Calculated properties

Mg2LiCuV2O8 (space group Amm2) was studied in PBEsol (remark: doubtful), where its hole mass (harmonic mean over directions) equals 3.111 m_e.

Within r2SCAN+rVV10, SrCa5O6 (strontium calcium oxide) (space group C2/m) is found to have a hole mass (harmonic mean over directions) of 0.877 m_e.